When amorphous oxide of tin and zinc, metal atomic ratio 2:1 is calculated with DFT (r2SCAN) (remark: a learned potential made the glass; not checked against measurements), the mean Sn–O bond length is 2.084 Å, the mean Zn–O bond length is 2.039 Å, the mean Sn coordination number is 5.83, the mean Zn coordination number is 4.41 and the mean O coordination number is 3.21.